DFT results

- NiSi (nickel monosilicide) (P6₃/mmc), started as wurtzite: PBEsol N(E) within ~0.2 eV of E_F 0.501 states/eV per atom, ⟨v_F⟩ 6.831 10⁵ m/s
- Ga₂TiScO₆ (R3): PBE N(E) within ~0.2 eV of E_F 0.478 states/eV per atom, spin polarization near the Fermi level 97.46 %, highest spin magnetic moment among all atomic sites 0.816 μ_B
- Ti₃NbSi₄ (Pmmm), +1.5% biaxial strain in the (100) plane, other dimensions held: PBE N(E) within ~0.2 eV of E_F 0.634 states/eV per atom, total energy per atom referenced to zero strain 5.782 meV atom⁻¹, average in-plane stress (σ_xx + σ_yy)/2 (tensile > 0) 4.297 GPa
- LaBi2RuO6 (R3): PBEsol N(E) within ~0.2 eV of E_F 0.491 states/eV per atom, spin polarization near the Fermi level -97.44 %, highest spin magnetic moment among all atomic sites 0.838 μ_B
- ilmenite-type silver bismuthate, -1.6% biaxial strain in the (0001) plane: RPBE (remark: doubtful) N(E) within ~0.2 eV of E_F 0.203 states/eV per atom
- Mg₃Sn₂As₂O₂ (I4/mmm): PW91 N(E) within ~0.2 eV of E_F 0.050 states/eV per atom
- ZnMn₂Te₃ (P3̄m1), -1.5% uniaxial strain along [0001]: PBEsol N(E) within ~0.2 eV of E_F 0.510 states/eV per atom, spin polarization near the Fermi level -2.80 %, highest spin magnetic moment among all atomic sites 3.651 μ_B
- ZnHgOSe (P3m1), on the lattice of HgZnOS: vdW-DF-cx N(E) within ~0.2 eV of E_F 0.277 states/eV per atom, ⟨v_F⟩ 2.784 10⁵ m/s
- NbHfPb₂O₆ (Fm3̄m): SCAN N(E) within ~0.2 eV of E_F 0.447 states/eV per atom
- Zn₂CaGe₂ (P4/nmm): LDA (VWN) N(E) within ~0.2 eV of E_F 0.198 states/eV per atom
- Mn₂Te₃ (R3̄c): PBEsol N(E) within ~0.2 eV of E_F 0.742 states/eV per atom, highest spin magnetic moment among all atomic sites 2.771 μ_B
- SnTe (tin monotelluride) (Fm3̄m), on the lattice of GeTe: PBEsol (remark: doubtful) N(E) within ~0.2 eV of E_F 0.113 states/eV per atom